[r2SCAN] Hf2ZrCN2 [C2/m], H substituting for N, 1 in 10: density of states within about 0.4 eV of the Fermi level = 0.270 states/eV per atom
[WC] WTa [P-1]: density of states within about 0.4 eV of the Fermi level = 0.703 states/eV per atom
[r2SCAN] ordered Mg₂In₂.₅Ga₀.₅ [P4/mmm]: lattice constant a = 3.224 Å, lattice constant c = 21.69 Å, density = 5.459 g/cm³, mean distance to the nearest neighbour = 3.137 Å, shortest distance between two atoms = 3.083 Å
[PBEsol] CuPd₂Hf [I4/mmm], (100) face, d_slab = 3.9 Å: work function = 4.39 eV
[mBEEF] Sn₄AgPt₃Ba₂ [P-4m2]: density of states within about 0.4 eV of the Fermi level = 0.483 states/eV per atom
[r2SCAN] GaRuMg [I4mm]: volume = 15.3 Å³ per atom
[r2SCAN] indium(I) selenide [Cmcm], (001) face, d_slab = 6.0 Å: computed band gap = 0.00 eV
[MACE-MPA-0 (machine-learned potential)] Ta₂ZrC₃ [Immm], neutral B in an interstitial position, 30-atom cell, μi = μi(pure element): formation energy = 3.15 eV
[r²SCAN+SOC] ZnMn₂Zr₃ [P4/mmm], (110) face, d_slab = 4.5 Å: density of states within about 0.2 eV of the Fermi level = 0.797 states/eV per atom, largest spin moment on one atom = 2.936 μB, largest orbital moment on one atom, in size = 0.018 μB
[PBEsol] LuLa₇Si₈O₂₈ [P1]: shear modulus (Hill average) = 31.26 GPa, Young's modulus (Hill average) = 86.11 GPa, highest zone-centre vibration of the computed cell = 980.0 cm⁻¹, energy of mixing from Lu2Si2O7 and La2Si2O7 in the P43212 structure = 8.274 meV/atom, Poisson's ratio (Hill average) = 0.377, longitudinal speed of sound in a polycrystal = 5.568 km/s
[PET-MAD-S 1.6 (machine-learned potential)] Pd₃CuTa₆ [Amm2]: transverse speed of sound in a polycrystal = 1.828 km/s, elastic Debye temperature = 241.3 K
[r2SCAN] VCuAg₂Te₄ [P-42m]: lattice constant a = 6.356 Å, lattice constant c = 5.979 Å, density = 5.779 g/cm³, mean distance to the nearest neighbour = 2.593 Å, mean distance from Cu to its 4 nearest neighbours = 2.537 Å